* orthorhombic Ca$_{6}$P$_{3}$F (space group Cmc2$_{1}$, orthorhombic): r²SCAN+rVV10 V$_{zz}$ at the F nucleus -0.50 ×10²¹ V/m², EFG asymmetry parameter η at the F site 0.35
* cubic Rb$_{4}$BiPa$_{3}$O$_{12}$ (space group Im$\bar{3}$m, cubic): r²SCAN V$_{zz}$ at the Rb nucleus -1.36 ×10²¹ V/m², EFG asymmetry parameter η at the Rb site 0.00, Rb quadrupolar coupling constant C$_{Q}$ (absolute value) 4.39 MHz, highest NQR transition frequency for Rb 2.19 MHz, V$_{zz}$ at the Bi nucleus 0.00 ×10²¹ V/m², V$_{zz}$ at the Pa nucleus 20.9 ×10²¹ V/m²
* SrLa2SnC (space group P4/mmm): r²SCAN V$_{zz}$ at the Sr nucleus -16.3 ×10²¹ V/m², EFG asymmetry parameter η at the Sr site 0.00, Sr quadrupolar coupling constant C$_{Q}$ (absolute value) 120 MHz, highest NQR transition frequency for Sr 20.0 MHz, V$_{zz}$ at the La nucleus -35.2 ×10²¹ V/m², EFG asymmetry parameter η at the La site 0.10
* orthorhombic Ti$_{2}$Pd$_{3}$Pt (space group Cmmm, orthorhombic): r²SCAN V$_{zz}$ at the Ti nucleus 1.35 ×10²¹ V/m², EFG asymmetry parameter η at the Ti site 0.24, Ti quadrupolar coupling constant C$_{Q}$ (absolute value) 8.05 MHz, highest NQR transition frequency for Ti 1.71 MHz